First-principles data

1. NiRh2LiC (space group No. 123): HSE06 hybrid DFT (remark: without LO-TO splitting) top zone-centre optical mode 579 cm⁻¹
2. MgZn4S3Se2 (space group R3m), +3.6% uniaxial strain along [1-100]: PET-OMat-S (machine-learned potential) average volume per atom 22.5 Å3/atom